Formula  Space group  Theory  Formation energy [eV per atom]
Cd2(BO3)(OH)·H2O  P1  r²SCAN  -1.47